formula & symmetry & theory & result \\
\hline
LaWRu4Ge3 & I4mm & r2SCAN meta-GGA & compression modulus 173 GPa \\
Mo3Sr2K2O12 & P1 & r2SCAN meta-GGA & density 3.47 g/cm³; energy relative to competing phases 59 meV atom⁻¹; cohesive energy Ec 5.49 eV/atom \\
Fe3Ti3SiAs2 & P-62m & r2SCAN meta-GGA & heat of formation -0.71 eV/atom \\
YLuCl6 & P-6 & HSE06 hybrid DFT & computed band gap 5.25 eV \\